| formula | space group | case | theory | out-of-plane strain ε_⊥ for the (001) orientation [%] |
|---|---|---|---|---|
| Pb9TiO11 | P4 | -0.75% biaxial strain in the (001) plane | PBE+D3(BJ) | 2.020 |
| paramelaconite (Cu₄O₃) | - | +2.4% isotropic strain within the (001) plane | DFT (LDA) | -2.608 |